crystal & system & method & remark & result \\
\hline
diffusion of host Ru atoms along the [1-210](10-13) STGB of HCP ruthenium & - & r²SCAN & this method missed its lab check & [1-210] diffusion activation energy, migration plus any defect formation 2.92 eV; [30-3-2] diffusion activation energy, migration plus any defect formation 4.60 eV; minimum activation energy over directions, referenced to bulk diffusion -2.35 eV \\
O diffusion along the Σ7 (111) twist grain boundary in fcc Cu & - & PBEsol & the same calculation in r2SCAN missed its lab check & [3-2-1] diffusion activation energy, migration plus any defect formation 0.90 eV; [14-5] diffusion activation energy, migration plus any defect formation 0.90 eV; minimum activation energy over directions, referenced to bulk diffusion 0.33 eV; activation energy in the easiest direction minus the bulk value, plus the segregation energy -0.48 eV \\
tungsten diffusion along the CSL heterointerface of Rh(111) and Ta-terminated TaN(0001) in the WC structure & commensurate 16:13 interface supercell, rotated 13.9°, TaN strained 1.5%/1.5% & r²SCAN & this method missed its lab check; an idealized interface; metastable, as the host can rebuild around the defect & [-101] diffusion activation energy, migration plus any defect formation 3.70 eV; [1-21] diffusion activation energy, migration plus any defect formation 3.70 eV; minimum activation energy over directions, referenced to bulk diffusion -0.47 eV; activation energy in the easiest direction minus the bulk value, plus the segregation energy -0.25 eV \\
Ni diffusion along the coincidence interface of Cu(111) with β-Si3N4(0001) & matched at 9:1 surface cells, rotated by 0°, Si3N4 strained by -0.3% and -0.3% & r²SCAN & this method missed its lab check; an idealized interface & [-101] diffusion activation energy, migration plus any defect formation 2.15 eV; [1-21] diffusion activation energy, migration plus any defect formation 2.15 eV; minimum activation energy over directions, referenced to bulk diffusion -0.13 eV; activation energy in the easiest direction minus the bulk value, plus the segregation energy -0.43 eV \\
Ti diffusion along the coincidence interface of Cu(111) with Ta-terminated WC-type TaN(0001) & matched at 4:3 surface cells, rotated by 30°, TaN strained by -0.6% and -0.6% & PBEsol & the same calculation in r2SCAN missed its lab check; an idealized interface & [-101] diffusion activation energy, migration plus any defect formation 1.30 eV; [1-21] diffusion activation energy, migration plus any defect formation 1.30 eV; minimum activation energy over directions, referenced to bulk diffusion -0.67 eV; activation energy in the easiest direction minus the bulk value, plus the segregation energy -0.92 eV \\
O diffusion along the Σ19 (116)[1-10] symmetric tilt grain boundary in bcc W & - & RPBE & the same calculation in r2SCAN missed its lab check & [1-10] diffusion activation energy, migration plus any defect formation 0.95 eV; [33-1] diffusion activation energy, migration plus any defect formation 3.21 eV; minimum activation energy over directions, referenced to bulk diffusion 0.75 eV; activation energy in the easiest direction minus the bulk value, plus the segregation energy -2.58 eV \\
Si diffusion along the Σ13 (510)[001] symmetric tilt grain boundary in fcc Al & - & RPBE & the same calculation in r2SCAN missed its lab check; may depend on the cell's width & [001] diffusion activation energy, migration plus any defect formation 0.31 eV; minimum activation energy over directions, referenced to bulk diffusion -0.81 eV; activation energy in the easiest direction minus the bulk value, plus the segregation energy -1.14 eV \\
grain-boundary diffusion of H in the Σ9 (221)[1-10] symmetric tilt boundary of bcc Mo & - & RPBE & the same calculation in r2SCAN missed its lab check & [1-10] diffusion activation energy, migration plus any defect formation 0.50 eV; [11-4] diffusion activation energy, migration plus any defect formation 0.67 eV; minimum activation energy over directions, referenced to bulk diffusion 0.34 eV; activation energy in the easiest direction minus the bulk value, plus the segregation energy -0.50 eV \\
B diffusion along the coincidence interface of Ru(0001) with Ta-terminated WC-type TaN(0001) & matched at 16:13 surface cells, rotated by 13.9°, TaN strained by 2.2% and 2.2% & RPBE & the same calculation in r2SCAN missed its lab check; an idealized interface & [2-1-10] diffusion activation energy, migration plus any defect formation 2.55 eV; [01-10] diffusion activation energy, migration plus any defect formation 2.55 eV; minimum activation energy over directions, referenced to bulk diffusion 0.88 eV; activation energy in the easiest direction minus the bulk value, plus the segregation energy -0.71 eV \\
H diffusion in bulk hcp Ti & - & RPBE & the same calculation in r2SCAN missed its lab check & Q (formation + migration) 0.47 eV \\
Cl diffusion along the coincidence interface of Cu(111) with Al-terminated wurtzite AlN(0001) & matched at 13:9 surface cells, rotated by 13.9°, AlN strained by -2.2% and -2.2% & PBEsol & the same calculation in r2SCAN missed its lab check; an idealized interface; may depend on the cell's width & [-101] diffusion activation energy, migration plus any defect formation 1.95 eV; [1-21] diffusion activation energy, migration plus any defect formation 1.95 eV; minimum activation energy over directions, referenced to bulk diffusion 0.35 eV; activation energy in the easiest direction minus the bulk value, plus the segregation energy -1.23 eV \\
grain-boundary diffusion of B in the fcc Rh Σ5 (001) twist boundary & - & r²SCAN & this method missed its lab check; may depend on the cell's width & [-130] diffusion activation energy, migration plus any defect formation 1.38 eV \\